Simulation summary

Q: What does scalar-relativistic r²SCAN give for the isolated neutral Ni–Xe diatomic system (lowest electronic state found, unrestricted calculation) (remark: spin-contaminated, so the true ground state's may differ)?
A: The number of unpaired electrons (n_α − n_β) at r = 0.4 Å is 0.00 and the number of unpaired electrons (n_α − n_β) at r = 0.7 Å is 0.00.

Task: estimate the DFT-HSE06 result for the point defect Ga_{C} in 4H-SiC (at the 2b position with 4 silicon neighbors averaging 1.88 Å away, atoms exchanged with the elements in their pure form) (remark: not checked against measurements).
Answer: defect formation energy E^f for a mid-gap Fermi level 6.70 eV, equilibrium charge state for a mid-gap Fermi level 0.00 e, E_form at the VBM (q = +2) 4.92 eV, E_form at the VBM (q = +1) 5.51 eV, E_form at the VBM (q = 0) 6.70 eV and E_form at the VBM (q = -1) 8.35 eV

Task: estimate the scalar-relativistic CCSD(T) result for an isolated neutral Tc–Tc atom pair (lowest-energy state found, with respect to the isolated atoms) (remark: not checked against measurements).
Answer: E_int at R = 0.45 Å 3685.1 eV, E_int at R = 0.5 Å 2670.4 eV, E_int at R = 0.6 Å 1514.8 eV, E_int at R = 0.7 Å 898.5 eV, E_int at R = 0.8 Å 526.7 eV and E_int at R = 0.9 Å 305.8 eV

Q: What does DFT-HSE06 give for the point defect Fe_{Ga} in InGaZnO4 in P2/m, #10 (Ga and Zn ordered in rows, charge 0, spin 5/2, about Cs symmetry, nucleus: O with 1 Ga at 1.87 Å, 2 Zn at 1.98 Å and 1 Fe at 2.17 Å, 2.17 Å from the atom with the most spin)?
A: The isotropic ¹⁷O HFCC is -7.42 MHz, the ¹⁷O anisotropic hfi parameter (A∥ − a)/2 is -2.79 MHz, the net unpaired spin inside the atomic Voronoi polyhedron is 0.066 electrons, the site-projected net spin of s character (PAW sphere) is 0.005 electrons and the PAW-sphere p spin population of the atom is 0.054 electrons.

Task: estimate the harmonic transition-state theory on optB88-vdW//rev-vdW-DF2 result for the reaction CH2CO* → CH2C* + O* on Cu(111) (remark: the same calculation in rev-vdW-DF2 missed its lab check on barriers).
Answer: base-10 logarithm of the forward reaction rate constant in s⁻¹ at 200 °C -2.2, base-10 logarithm of the forward reaction rate constant in s⁻¹ at 300 °C 0.2, base-10 logarithm of the forward reaction rate constant in s⁻¹ at 400 °C 1.9, log10 of the site-normalized backward rate constant in s⁻¹ at unit coverages, 300 °C 6.4 and log10 of the reactive sticking coefficient at 300 °C -12.1

Task: estimate the DFT-r2SCAN result for the point defect Mo_{In} in bixbyite In2O3 in Ia-3, #206 (In site, CN = 6 (O), d_avg = 2.19 Å, M = 1 μB (q = +2), 2 μB (q = +1), metastable at q = +2) (remark: the host also self-traps holes; such energies were too low in their lab check).
Answer: vertical emission energy for radiative capture of a hole by the defect in charge state +1 0.81 eV

Task: estimate the r²SCAN+rVV10 result for a freestanding (001)-oriented monoclinic Hf0.5Zr0.5O2 (P21/c) thin film with a thickness of 6 cation layers (Hf and Zr ordered in alternating planes, 2 × (O → NH) per face per 27 Å² surface cell) (remark: not checked against measurements; sensitive to the arrangement of H).
Answer: cation interlayer relaxation Δd_1,2 vs. bulk (counted from the higher-E_vac surface) -2.0 %, cation interlayer relaxation Δd_2,3 vs. bulk (counted from the higher-E_vac surface) 1.3 %, cation interlayer relaxation Δd_3,4 vs. bulk (counted from the higher-E_vac surface) 1.1 %, cation interlayer relaxation Δd_4,5 vs. bulk (counted from the higher-E_vac surface) 1.0 % and cation interlayer relaxation Δd_5,6 vs. bulk (counted from the higher-E_vac surface) -2.4 %

Q: What does r²SCAN-D4//ωB97X-D3(BJ) give for the gas-phase oxidative-addition pathway from RhCl(CO)2 + Si2H6 to Rh(SiH3)2Cl(CO)2 (remark: the same calculation in ωB97M-V missed its lab check on activation energies)?
A: The 298 K activation enthalpy for the singlet channel measured from the separated-reactant asymptote is -80.1 kJ mol⁻¹.